{"compound": "ordered Ta₂W₀.₅Mo₀.₅", "space_group": "P4/mmm, tetragonal", "method": "r2SCAN", "formation energy [eV/atom]": -0.11}
{"compound": "Sr₂CdBi₂", "space_group": "Cmc2₁, orthorhombic", "method": "MACE-MPA-0 (machine-learned potential)", "formation energy [eV/atom]": -0.71}
{"compound": "Si₅C₃", "space_group": "I4̄2m, tetragonal", "method": "rev-vdW-DF2", "formation energy [eV/atom]": 0.07}
{"compound": "LaAgSeTe", "space_group": "R3̄m, rhombohedral", "method": "r2SCAN+rVV10", "formation energy [eV/atom]": -1.37}
{"compound": "K₂Na₂HgAs₂", "space_group": "R3̄m, rhombohedral", "method": "HSE06", "formation energy [eV/atom]": -0.47}
{"compound": "Cr₃Fe", "space_group": "R3̄m, rhombohedral", "method": "MS1", "remark": "doubtful: it includes the strain energy of another functional's geometry", "formation energy [eV/atom]": 0.21}
{"compound": "HgSnBi₂", "space_group": "R3̄m, rhombohedral", "method": "HSE06", "remark": "doubtful: it includes the strain energy of another functional's geometry", "formation energy [eV/atom]": 0.13}
{"compound": "CsLi₃Ta₄S₁₂", "space_group": "Im3̄, cubic", "method": "MACE-MPA-0 (machine-learned potential)", "formation energy [eV/atom]": -0.89}
{"compound": "LiCdTi₂Al₂Ga₂", "space_group": "Fmm2, orthorhombic", "method": "HSE06", "formation energy [eV/atom]": -0.30}
{"compound": "Au₂Cu", "space_group": "I4/mmm, tetragonal", "method": "HSE06", "remark": "doubtful: it includes the strain energy of another functional's geometry", "formation energy [eV/atom]": -0.06}
{"compound": "FePt₃Cu₂", "space_group": "Cmmm, orthorhombic", "method": "PET-OMat-S (machine-learned potential)", "formation energy [eV/atom]": -0.19}
{"compound": "TiSn₃S₈", "space_group": "P2/m, monoclinic", "method": "r2SCAN", "remark": "doubtful: it includes the strain energy of another functional's geometry", "formation energy [eV/atom]": -0.72}
{"compound": "Cd₃HgGe₂Te₈", "space_group": "C2, monoclinic", "method": "PET-MAD-S 1.6 (machine-learned potential)", "formation energy [eV/atom]": -0.29}
{"compound": "SrPdZn", "space_group": "Pnma", "method": "LDA", "remark": "doubtful: it includes the strain energy of another functional's geometry", "formation energy [eV/atom]": -0.52}
{"compound": "TaNb₂W₃Al₂", "space_group": "C2, monoclinic", "method": "rev-vdW-DF2", "remark": "doubtful: it includes the strain energy of another functional's geometry", "formation energy [eV/atom]": -0.08}
{"compound": "Zr₂Sn₃Se₁₀", "space_group": "C2/m, monoclinic", "system": "sheet, number of layers: 1", "method": "rVV10", "formation energy [eV/atom]": -0.58}